HSE06 on r2SCAN+rVV10 geometries predicts that rock salt GaN with Li on 4.17% of the cation sites and Ti on 8.33% of the cation sites (stress-free, one quasi-random Ga42Ti4Li2N48 cell) (remark: the same calculation in r2SCAN+rVV10 missed its lab check) has an energy relative to the wurtzite-type (B4) structure of 757.0 meV per formula unit.

r2SCAN+rVV10 gives zinc blende Al0.75Sc0.25N with Zn on 4.17% of the cation sites and Si on 4.17% of the cation sites (stress-free, one quasi-random Al32Sc12Si2Zn2N48 cell) (remark: not checked against measurements) an energy relative to the wurtzite-type (B4) structure of 103.3 meV per formula unit.

DFT (r2SCAN) predicts that sphalerite-structure AlN:(Li,Hf) with 4.17 at.% Li and 8.33 at.% Hf relative to all cations (0 GPa, Al₄₂Hf₄Li₂N₄₈ quasirandom supercell, single configuration) (remark: not checked against measurements) has an energy relative to the wurtzite-type (B4) structure of 89.0 meV per formula unit.

r2SCAN+rVV10 gives sphalerite-structure GaN:(Sr,Si) with 4.17 at.% Sr and 4.17 at.% Si relative to all cations (0 GPa, Ga₄₄Sr₂Si₂N₄₈ quasirandom supercell, single configuration) (remark: not checked against measurements) an energy relative to the wurtzite-type (B4) structure of 32.9 meV per formula unit.

DFT (r2SCAN) predicts that Mg-Hf co-doped h-BN-like Al₀.₆₇Sc₀.₃₃N (4.17% Mg, 4.17% Hf of cation sites), constrained to be planar (0 GPa, Al₂₈Sc₁₆Hf₂Mg₂N₄₈ quasirandom supercell, single configuration) (remark: not checked against measurements) has an energy relative to the wurtzite-type (B4) structure of 56.1 meV per formula unit.

r2SCAN+rVV10 predicts that rock salt Zn0.67Mg0.33O with Al on 12.5% of the cation sites and compensating vacancies on 6.25% of the cation sites (stress-free, one quasi-random Zn23Mg16Al6O48 cell) (remark: this method missed its lab check) has an energy relative to the wurtzite-type (B4) structure of -39.2 meV per formula unit.

DFT (PBEsol) gives sphalerite-structure AlN:(Ga,La) with 4.17 at.% Ga and 4.17 at.% La relative to all cations (0 GPa, Al₄₄Ga₂La₂N₄₈ quasirandom supercell, single configuration) (remark: not checked against measurements) an energy relative to the wurtzite-type (B4) structure of 41.4 meV per formula unit.

DFT (r2SCAN) gives GaN in the NaCl (B1) structure containing 4.17% beryllium and 4.17% tin on the metal sites (0 GPa, Ga₄₄Be₂Sn₂N₄₈ quasirandom supercell, single configuration) (remark: the same calculation in r2SCAN+rVV10 missed its lab check) an energy relative to the wurtzite-type (B4) structure of 908.5 meV per formula unit.

DFT (r2SCAN) gives GaN in the NaCl (B1) structure containing 16.7% zinc and 16.7% tin on the metal sites (0 GPa, Ga₃₂Zn₈Sn₈N₄₈ quasirandom supercell, single configuration) (remark: the same calculation in r2SCAN+rVV10 missed its lab check) an energy relative to the wurtzite-type (B4) structure of 742.4 meV per formula unit.

DFT (PBEsol) gives rock salt ZnO with Se on 8.33% of the anion sites (Zn₄₈O₄₄Se₄ periodic cell, no epitaxial constraint, relaxed lattice) (remark: the same calculation in r2SCAN+rVV10 missed its lab check) an energy relative to the wurtzite-type (B4) structure of 287.5 meV per formula unit.

HSE06 on r2SCAN+rVV10 geometries predicts that rock salt AlN with Mg on 37.5% of the cation sites and Mo on 12.5% of the cation sites (stress-free, one quasi-random Al24Mg18Mo6N48 cell) (remark: the same calculation in r2SCAN+rVV10 missed its lab check; an electronic state is unsure; a structure has almost no gap, so the k-mesh may be too coarse) has an energy relative to the wurtzite-type (B4) structure of 11.4 meV per formula unit.

r2SCAN+rVV10 gives zinc-blende ZnO doped with 8.33% Li on the cation sublattice and compensated by 4.17% vacancies on the O sublattice (0 GPa, Zn₄₄Li₄O₄₆ quasirandom supercell, single configuration) (remark: not checked against measurements) an energy relative to the wurtzite-type (B4) structure of 17.6 meV per formula unit.

HSE06 on r2SCAN+rVV10 geometries predicts that gallium-doped, cation-deficient Zn₀.₆₇Mg₀.₃₃O, hexagonal BN-like polymorph with planarity enforced, 4.17% dopant and 2.08% compensating vacancies on cation sites (0 GPa, Zn₂₉Mg₁₆Ga₂O₄₈ quasirandom supercell, single configuration) (remark: not checked against measurements) has an energy relative to the wurtzite-type (B4) structure of 50.8 meV per formula unit.

HSE06 on r2SCAN+rVV10 geometries predicts that AlN in the NaCl (B1) structure containing 8.33% strontium and 8.33% germanium on the metal sites (0 GPa, Al₄₀Sr₄Ge₄N₄₈ quasirandom supercell, single configuration) (remark: the same calculation in r2SCAN+rVV10 missed its lab check) has an energy relative to the wurtzite-type (B4) structure of 461.7 meV per formula unit.

r2SCAN+rVV10 predicts that sphalerite-structure Al₀.₆₇Sc₀.₃₃N:(Zn,Ti) with 2.08 at.% Zn and 2.08 at.% Ti relative to all cations (0 GPa, Al₃₀Sc₁₆TiZnN₄₈ quasirandom supercell, single configuration) (remark: not checked against measurements) has an energy relative to the wurtzite-type (B4) structure of 108.9 meV per formula unit.

r2SCAN+rVV10 predicts that sphalerite-structure GaN:(Sr,Sn) with 4.17 at.% Sr and 4.17 at.% Sn relative to all cations (0 GPa, Ga₄₄Sr₂Sn₂N₄₈ quasirandom supercell, single configuration) (remark: not checked against measurements) has an energy relative to the wurtzite-type (B4) structure of 31.7 meV per formula unit.

DFT-LDA predicts that sphalerite-structure Al₀.₇₅Sc₀.₂₅N:(Ca,Hf) with 8.33 at.% Ca and 8.33 at.% Hf relative to all cations (0 GPa, Al₂₈Sc₁₂Hf₄Ca₄N₄₈ quasirandom supercell, single configuration) (remark: not checked against measurements) has an energy relative to the wurtzite-type (B4) structure of 123.1 meV per formula unit.

HSE06 on r2SCAN+rVV10 geometries predicts that rock salt ZnO with Hf on 2.08% of the cation sites and compensating vacancies on 2.08% of the cation sites (stress-free, one quasi-random Zn46HfO48 cell) (remark: the same calculation in r2SCAN+rVV10 missed its lab check) has an energy relative to the wurtzite-type (B4) structure of 219.6 meV per formula unit.

r2SCAN+rVV10 gives sphalerite-structure AlN:(In,Gd) with 12.5 at.% In and 12.5 at.% Gd relative to all cations (0 GPa, Al₃₆In₆Gd₆N₄₈ quasirandom supercell, single configuration) (remark: not checked against measurements) an energy relative to the wurtzite-type (B4) structure of 54.7 meV per formula unit.

DFT (PBEsol) predicts that GaN in the NaCl (B1) structure containing 8.33% lithium and 16.7% titanium on the metal sites (0 GPa, Ga₃₆Ti₈Li₄N₄₈ quasirandom supercell, single configuration) (remark: the same calculation in r2SCAN+rVV10 missed its lab check) has an energy relative to the wurtzite-type (B4) structure of 475.3 meV per formula unit.

DFT (r2SCAN) predicts that sphalerite-structure ZnO:(Na,Al) with 4.17 at.% Na and 4.17 at.% Al relative to all cations (0 GPa, Zn₄₄Na₂Al₂O₄₈ quasirandom supercell, single configuration) (remark: not checked against measurements) has an energy relative to the wurtzite-type (B4) structure of 27.7 meV per formula unit.

HSE06 on r2SCAN+rVV10 geometries predicts that AlN in the NaCl (B1) structure containing 12.5% lithium and 12.5% phosphorus on the metal sites (0 GPa, Al₃₆Li₆P₆N₄₈ quasirandom supercell, single configuration) (remark: the same calculation in r2SCAN+rVV10 missed its lab check) has an energy relative to the wurtzite-type (B4) structure of 203.6 meV per formula unit.

r2SCAN+rVV10 predicts that sphalerite-structure ZnO:(Li,Al) with 25 at.% Li and 25 at.% Al relative to all cations (0 GPa, Zn₂₄Li₁₂Al₁₂O₄₈ quasirandom supercell, single configuration) (remark: not checked against measurements) has an energy relative to the wurtzite-type (B4) structure of 11.1 meV per formula unit.

DFT (r2SCAN) gives layered hexagonal (held flat) GaN with Ca on 18.8% of the cation sites and compensating vacancies on 6.25% of the N sites (stress-free, one quasi-random Ga39Ca9N45 cell) (remark: not checked against measurements) an energy relative to the wurtzite-type (B4) structure of 301.5 meV per formula unit.

DFT-LDA predicts that AlN in the NaCl (B1) structure containing 4.17% lithium and 8.33% silicon on the metal sites (0 GPa, Al₄₂Si₄Li₂N₄₈ quasirandom supercell, single configuration) (remark: the same calculation in r2SCAN+rVV10 missed its lab check) has an energy relative to the wurtzite-type (B4) structure of 217.8 meV per formula unit.

r2SCAN+rVV10 predicts that layered hexagonal (held flat) AlN with Mg on 6.25% of the cation sites and W on 2.08% of the cation sites (stress-free, one quasi-random Al44Mg3WN48 cell) (remark: not checked against measurements) has an energy relative to the wurtzite-type (B4) structure of 170.1 meV per formula unit.

HSE06 on r2SCAN+rVV10 geometries gives layered hexagonal (held flat) Zn0.67Mg0.33O with La on 8.33% of the cation sites and compensating vacancies on 4.17% of the cation sites (stress-free, one quasi-random Zn26Mg16La4O48 cell) (remark: not checked against measurements) an energy relative to the wurtzite-type (B4) structure of 85.6 meV per formula unit.

DFT (r2SCAN) predicts that layered hexagonal (held flat) Al0.67Sc0.33N with C on 2.08% of the anion sites and O on 2.08% of the anion sites (stress-free, one quasi-random Al32Sc16CN46O cell) (remark: not checked against measurements) has an energy relative to the wurtzite-type (B4) structure of 90.8 meV per formula unit.

DFT (r2SCAN) predicts that sphalerite-structure AlN:(Be,Ge) with 12.5 at.% Be and 12.5 at.% Ge relative to all cations (0 GPa, Al₃₆Be₆Ge₆N₄₈ quasirandom supercell, single configuration) (remark: not checked against measurements) has an energy relative to the wurtzite-type (B4) structure of 5.4 meV per formula unit.

DFT (r2SCAN) gives Li-Ta co-doped h-BN-like GaN (4.17% Li, 4.17% Ta of cation sites), constrained to be planar (0 GPa, Ga₄₄Li₂Ta₂N₄₈ quasirandom supercell, single configuration) (remark: not checked against measurements) an energy relative to the wurtzite-type (B4) structure of 391.0 meV per formula unit.

r2SCAN+rVV10 gives B1-phase GaN with Cr occupying 25% of cation sites (0 GPa, Ga₃₆Cr₁₂N₄₈ quasirandom supercell, single configuration) (remark: this method missed its lab check; a structure has almost no gap, so the k-mesh may be too coarse; an electronic state is unsure) an energy relative to the wurtzite-type (B4) structure of 352.5 meV per formula unit.

DFT (r2SCAN) gives aluminum-doped, cation-deficient ZnO, hexagonal BN-like polymorph with planarity enforced, 4.17% dopant and 2.08% compensating vacancies on cation sites (0 GPa, Zn₄₅Al₂O₄₈ quasirandom supercell, single configuration) (remark: not checked against measurements) an energy relative to the wurtzite-type (B4) structure of 104.4 meV per formula unit.